- Ge vacancy near the Si(001)/pseudomorphic Ge interface, 0.7 Å into the Ge from interface 1, at a site bonded to 2 Ge + 2 Si, Fermi level at the VBM of Ge, against Ge: HSE06 (remark: one site in one model; not checked against measurements) formation energy of the defect with charge q = 0 2.65 eV, formation energy of the defect with charge q = -1 2.65 eV, formation energy of the defect with charge q = -2 2.86 eV
- Ga_As substitutional defect near the Al2O3/In0.5Ga0.5As(001) interface (cation-terminated In0.5Ga0.5As face), 2.6 Å into the In0.5Ga0.5As from interface 1, the upper cation-terminated (001) face of In0.5Ga0.5As against Al2O3, at a site bonded to 2 Ga + 2 In, Fermi level at the VBM of In0.5Ga0.5As, against α-Ga and grey As: r2SCAN (remark: one site in one model; includes a wider rearrangement of the stack; not converged with the cell's size; its depth differs with its charge; not checked against measurements) formation energy of the defect with charge q = +2 1.19 eV, formation energy of the defect with charge q = +1 1.53 eV
- interstitial H near the interface of Al2O3 on Al0.25Ga0.75N(0001), 4.8 Å into the amorphous Al2O3 from interface 1, the Ga face, (0001), of Al0.25Ga0.75N against Al2O3, bonded to 1 O at charge +1, bonded to 1 Al at charge -1, Fermi level at the VBM of Al0.25Ga0.75N, against H2 molecules: r2SCAN (remark: one site in one model; not checked against measurements) formation energy of the defect with charge q = +1 -2.03 eV, formation energy of the defect with charge q = -1 3.24 eV
- gallium vacancy near the interface of SiO2 with the two polar faces of Al0.25Ga0.75N, 1.2 Å into the Al0.25Ga0.75N from interface 2, the N face, (000-1), of Al0.25Ga0.75N against SiO2, at a site bonded to 4 N, Fermi level at the VBM of Al0.25Ga0.75N, against α-Ga: HISS (remark: one site in one model; the defect moves or rebonds away from this site; not converged with the cell's size; an unsure charge correction; a hybrid's energy for a metal is a doubtful reference; not checked against measurements) formation energy of the defect with charge q = -3 13.54 eV
- SiHI2/Cl-covered δ-Ni2Si(100) (b < a < c, Ni-terminated, 5.7 Cl/nm²), lateral cell area: 1.05 nm²: r2SCAN+rVV10//rev-vdW-DF2 (remark: the same calculation in rev-vdW-DF2 missed its lab check on clean surfaces) formation energy E_f with respect to gaseous HI, SiH4 and H2 -3.46 eV
- SiF3 adsorbed on Si-terminated MnP-type RhSi(011) (axes b < a < c) precovered with 15.2 Si per nm², 1.58 nm² cell: r2SCAN+rVV10//rev-vdW-DF2 (remark: the same calculation in rev-vdW-DF2 missed its lab check on clean surfaces) formation energy E_f with respect to gaseous HF, SiH4 and H2 -4.83 eV, change in adsorption energy relative to the clean surface (positive = weaker binding) 0.36 eV
- Mo(CH2CHCHCH2)(CH2CHCCH2) adsorbed on Mo(110) with an O precoverage of 8.0 nm⁻², lateral cell area: 1.12 nm²: optB88-vdW//rev-vdW-DF2 (remark: the same calculation in rev-vdW-DF2 missed its lab check on clean surfaces; the layer rearranges into a higher form than its reference, and a lower one may exist) formation energy relative to Mo(s), CH4(g) and H2(g) 7.64 eV
- SiH2I on the Co/Si-terminated (100) surface of CoSi at an initial I coverage of 5.1 atoms nm⁻², lateral cell area: 1.17 nm²: optB88-vdW//rev-vdW-DF2 (remark: the same calculation in rev-vdW-DF2 missed its lab check on clean surfaces; the search may have missed a lower arrangement of the layer) formation energy E_f with respect to gaseous SiH4, HI and H2 -0.44 eV, change in adsorption energy relative to the clean surface (positive = weaker binding) 2.10 eV
- near-interfacial interstitial C in a stack of nitrided SiO2 on the polar faces of 4H-SiC, 0.6 Å into the amorphous SiO2 from interface 2, the C face, (000-1), of 4H-SiC against nitrided SiO2, bonded to 1 C + 1 O at charge +2, bonded to 1 C + 1 O + 1 Si at charge -2, Fermi level at the VBM of 4H-SiC, against graphite: HISS (remark: one site in one model; includes a wider rearrangement of the stack; the defect moves or rebonds away from this site; not checked against measurements) formation energy of the defect with charge q = -1 5.80 eV, formation energy of the defect with charge q = -2 10.65 eV
- Cu substituting for In near the a-HfO2/a-In3GaZn2O8 interface, 0.6 Å into the amorphous In3GaZn2O8 from interface 2, at a site bonded to 6 O, Fermi level at the VBM of amorphous In3GaZn2O8, against fcc Cu and tetragonal In: r2SCAN (remark: one site in one model; includes a wider rearrangement of the stack; not checked against measurements) formation energy of the defect with charge q = +1 4.23 eV
- CH2CHCHC/Ir(100) adsorption system: r2SCAN+rVV10//rev-vdW-DF2 (remark: the same calculation in rev-vdW-DF2 missed its lab check) formation energy referenced to gas-phase CH4 and H2 3.19 eV
- extra hydrogen atom in an interstitial position near the boundary between HfO2/SiO2 and the (001) face of Si0.75Ge0.25 strained to match silicon, 1.4 Å into the amorphous SiO2 from interface 1, the upper (001) face of Si0.75Ge0.25 against SiO2, bonded to 2 Si at charge +1, bonded to 1 Si at charge -1, Fermi level at the VBM of Si0.75Ge0.25, against H2 molecules: HISS (remark: one site in one model; its depth differs with its charge; not checked against measurements) formation energy of the defect with charge q = +1 0.60 eV
- Ru(CO) adsorbed on Ru(10-15) with an O precoverage of 11.8 nm⁻², lateral cell area: 1.35 nm²: RPBE//rev-vdW-DF2 (remark: the same calculation in rev-vdW-DF2 missed its lab check on clean surfaces; the layer rearranges into a higher form than its reference, and a lower one may exist; the search may have missed a lower arrangement of the layer) formation energy referenced to solid Ru and gas-phase CH4, H2O and H2 1.93 eV, change in adsorption energy relative to the clean surface (positive = weaker binding) 0.53 eV
- interstitial H atom close to the interface of amorphous Al2O3 with single-layer WSe2, 3.3 Å into the amorphous Al2O3 from interface 2, bonded to 1 O at charge +1, bonded to 2 Al at charge -1, Fermi level at the VBM of monolayer WSe2, against H2 molecules: HSE06+D3(BJ) (remark: one site in one model; includes a wider rearrangement of the stack; not checked against measurements) formation energy of the defect with charge q = +1 -1.14 eV
- interstitial O near the interface of SiO2 on Si(001) (model 2), 0.1 Å into the Si from interface 1, bonded to 2 Si at charge 0, Fermi level at the VBM of Si, against O2 molecules: HSE06 (remark: one site in one model; not checked against measurements) formation energy of the defect with charge q = 0 -3.81 eV
- NH2 on N-precovered (6.2 N/nm²) Ru/Si-terminated CsCl-type RuSi(110), lateral cell area: 0.97 nm²: rev-vdW-DF2 (remark: this method missed its lab check on clean surfaces; the surface itself rearranges; an adsorbed state may be short-lived) formation energy referenced to gas-phase NH3 and H2 -0.60 eV, change in adsorption energy relative to the clean surface (positive = weaker binding) -0.30 eV
- CH2NH2 on the Al-terminated (110) surface of D0₂₃ ZrAl3: optB88-vdW//rev-vdW-DF2 (remark: the same calculation in rev-vdW-DF2 missed its lab check) formation energy E_f with respect to gaseous CH4, NH3 and H2 0.02 eV
- NiCl* on Al-terminated Ni2Al3(10-11): optB88-vdW//rev-vdW-DF2 (remark: the same calculation in rev-vdW-DF2 missed its lab check) formation energy relative to Ni(s), HCl(g) and H2(g) -2.39 eV
- Al(Me-amd)Cl adsorbed on Al/Cu-terminated θ-CuAl2(101), Me-amd: N,N'-dimethylacetamidinate: r2SCAN+rVV10//rev-vdW-DF2 (remark: the same calculation in rev-vdW-DF2 missed its lab check) E_f [Al(s)/CH4(g)/NH3(g)/HCl(g)/H2(g) references] 1.28 eV
- cyclo[C(CH3)(SiI2)CHCHCHCH]* on ZrSi2(021), Si termination, indexed with c < a < b: RPBE//rev-vdW-DF2 (remark: the same calculation in rev-vdW-DF2 missed its lab check; some starts fell apart, so it may be short-lived) energy of formation from CH4(g), SiH4(g), HI(g) and H2(g) 6.78 eV
- adsorbed AlHCl on Al/Ru-terminated RuAl(110): rev-vdW-DF2 (remark: this method missed its lab check) formation energy relative to Al(s) and HCl(g) -3.34 eV
- CH3CNCH3 adsorbed on Ni/Si-terminated NiSi(010) (axes b < a < c): rev-vdW-DF2 (remark: this method missed its lab check) formation energy E_f with respect to gaseous CH4, NH3 and H2 1.69 eV
- fluorine incorporated in place of oxygen in an amorphous oxide of In, Ga and Zn in the atomic ratio 1:4:1, O site originally coordinated by two Ga (1.81, 1.91 Å) and one In (2.12 Å), Fermi level at the CBM, referenced to ½F2 and ½O2: HSE06 (relaxed in HSE06) (remark: a learned potential made the glass; not checked against measurements; one site in one model) formation energy at charge +1 -0.97 eV
- Cu(vtms) adsorbed on Al/Cu-terminated η2-CuAl(001) (axes b < c < a), vtms: vinyltrimethylsilane, SiC5H12: rev-vdW-DF2 (remark: this method missed its lab check) formation energy referenced to solid Cu and gas-phase CH4, SiH4 and H2 2.15 eV